Simulation summary

Zn₇BeTe₈ in Amm2, Al_Zn defect (site 1 of 4), on 1 of 14 sublattice sites by DFT-HSE06 (remark: doubtful: it includes the strain energy of another functional's geometry) -> substitution energy 1.71 eV
scheelite NbLaO₄, Ru_Nb defect, on 1 of 8 sublattice sites by DFT-HSE06 (remark: doubtful: it includes the strain energy of another functional's geometry) -> substitution energy 7.93 eV
Cu4Ga3AlSe8 in P1, As substituting for Se (site 4 of 8), 1 in 16 by PET-OMat-S (machine-learned potential) -> substitution energy 1.04 eV
AlFe₂Ta in P4/mmm, Pb_Al defect, on 1 of 8 sublattice sites by DFT-HSE06 (remark: doubtful: it includes the strain energy of another functional's geometry) -> substitution energy 4.39 eV
InZn₂Ca₂ in P4/mbm, Pb_In defect, on 1 of 6 sublattice sites by PET-OMat-S (machine-learned potential) -> substitution energy -0.03 eV
BaRbBr₃ in Pmmn, Cs_Rb defect, on 1 of 6 sublattice sites by SG4 (remark: doubtful: it includes the strain energy of another functional's geometry) -> substitution energy -0.15 eV
cubic NbC, Ba_Nb defect, on 1 of 16 sublattice sites by PET-MAD-S 1.6 (machine-learned potential) -> substitution energy 8.01 eV
GaAl6As7 in R3, Si substituting for As (site 1 of 3), 1 in 28 by DFT (LDA) (remark: doubtful: it includes the strain energy of another functional's geometry) -> substitution energy 1.94 eV
B2 AlNi in Pm-3m, Be_Ni defect, on 1 of 16 sublattice sites by DFT-r2SCAN (remark: doubtful) -> substitution energy 1.39 eV
Li₆S₂Se in C2/m, P_S defect, on 1 of 8 sublattice sites by MACE-MPA-0 (machine-learned potential) -> substitution energy 2.83 eV
Al₅GaP₃Sb₃ in Pmm2, N_P defect (site 2 of 2), on 1 of 6 sublattice sites by DFT-PBEsol -> substitution energy 0.03 eV
Cd3Hg3S2Te4 in Pm, Cl substituting for Te (site 2 of 4), 1 in 8 by PBEsol+D3(BJ) (remark: doubtful: it includes the strain energy of another functional's geometry) -> substitution energy -0.24 eV
Zr3Fe2Cu2P4 in P-3m1, Hf substituting for Zr (next to 6 Cu and 6 P), 1 in 9 by PET-OMat-S (machine-learned potential) -> substitution energy 0.41 eV
Cu₂GeTe₃ in Cm, Ir_Ge defect, on 1 of 5 sublattice sites by DFT-PBEsol -> substitution energy 0.85 eV
Fe₂RuBa₃O₉ in P-3m1, Os_Fe defect, on 1 of 4 sublattice sites by DFT-PBEsol (remark: doubtful) -> substitution energy 0.06 eV
IrAg₂F₆ in P-31m, Co_Ag defect, on 1 of 6 sublattice sites by N12 (remark: doubtful: it includes the strain energy of another functional's geometry) -> substitution energy 0.05 eV
Ge3Si5 in I-42m, Ga substituting for Ge (site 1 of 2), 1 in 12 by DFT-r2SCAN -> substitution energy 0.52 eV
TiMnRh2 in P4/mmm, Cu substituting for Mn, 1 in 8 by DFT-r2SCAN -> substitution energy 0.77 eV
Sn₃AuNa₂ in P6₃/mmc, W_Na defect (6-fold site), on 1 of 8 sublattice sites by DFT-r2SCAN -> substitution energy 4.73 eV
In4Ga2PAs5 in C2, Sn substituting for In (next to 3 As and 1 P), 1 in 12 by r²SCAN+rVV10 (remark: doubtful) -> substitution energy 1.01 eV
Al₂ZnW in I4/mmm, Ge_Al defect, on 1 of 18 sublattice sites by TPSS (remark: doubtful: it includes the strain energy of another functional's geometry) -> substitution energy 0.63 eV
SnMgO₂ in Ama2, N_O defect (next to 1 Mg and 3 Sn), on 1 of 16 sublattice sites by revTPSS (remark: doubtful: it includes the strain energy of another functional's geometry) -> substitution energy 4.34 eV
NbAlSr₂O₆ in Fm-3m, Na_Nb defect, on 1 of 4 sublattice sites by DFT (LDA) (remark: doubtful: it includes the strain energy of another functional's geometry) -> substitution energy 13.42 eV
TlLiCs₂Cl₆ in Fm-3m, Pb_Li defect, on 1 of 4 sublattice sites by DFT-HSE06 (remark: doubtful: it includes the strain energy of another functional's geometry) -> substitution energy 2.11 eV